Computed values

When tetragonal Cu6PdPt (P4/mmm) is calculated with r2SCAN+rVV10, the DOS near EF (about ±0.4 eV) is 0.394 states/eV per atom.

We ran r2SCAN meta-GGA on In2SnMoO8 (Cmmm) and found that its unit-cell parameter a is 6.687 Å, its length of lattice vector b is 6.942 Å, its lattice parameter c is 6.397 Å, its density ρ is 6.401 g/cm^3, its nearest-neighbor distance averaged over all atoms is 1.969 Å and its min. internuclear distance is 1.911 Å.

We ran DFT (PBEsol) on monoclinic AuCuNi8 (C2/m) (remark: doubtful: it relaxed to a cell whose proportions differ from the given one's by over 8%) and found that its volume is 11.2 Å3/atom.

When BaIrSO (P21/m) is calculated with LAK (remark: doubtful: it includes the strain energy of another functional's geometry), the enthalpy of formation is -1.52 eV per atom.

We ran r2SCAN+D3(BJ) on a sheet of Li2SeI6 (R-3) (1 layer) and found that its E_vac − E_CBM is 4.65 eV.

When bismuth replacing tellurium (Bi(Te)) (site 3 of 3) in trigonal Zr2HfSe3Te3 (P3m1) (1/12 substitution) is calculated with HSE06+D3(BJ), the energy of substitution is 1.66 eV.

When a slab model of the (100) surface of Cu4Mg2Ca (≈13-Å-thick layer, indices in the ordered crystal's lattice basis) is calculated with HSE06 hybrid DFT, the workfunction is 3.85 eV.

When triclinic CuLi5O4 (100) (P-1) (slab thickness = 13.2 Å) is calculated with PBEsol+U+D3(BJ), the computed bandgap energy is 1.15 eV.